Simulation summary

compound  case  functional  remark  formation energy (charge +1) [eV]  formation energy (charge 0) [eV]  formation energy (charge -1) [eV]
interstitial hydrogen near the interface between amorphous HfO2 and the underlying amorphous In3GaZn2O8  0.6 Å into the amorphous HfO2 from interface 1, bonded to 1 O at charge +1, bonded to 2 Hf + 1 Zn at charge -1, Fermi level at the VBM of amorphous In3GaZn2O8, against H2 molecules  DFT (r2SCAN)  one site in one model; not checked against measurements  -1.60  2.25  2.84